Q: What does r2SCAN give for L12 ScAl$_{3}$?
A: The DOS near E$_{F}$ (about ±0.4 eV) is 0.294 states/eV per atom.

Q: What does PBE give for δ-WC (at a (0001) biaxial strain of -3%)?
A: The DOS near E$_{F}$ (about ±0.4 eV) is 0.135 states/eV per atom.

Task: estimate the LDA result for the (1 1 1) surface of L12 TiPt$_{3}$ (film 6.8 angstroms in thickness) (remark: doubtful: it includes the strain energy of another functional's geometry).
Answer: surface energy per unit area 2.28 J m⁻²

Task: estimate the r2SCAN result for the (1 0 0) surface of SnSi$_{3}$ in P2/m (22.8-Å-thick slab passivated with hydrogen).
Answer: electron affinity 3.94 eV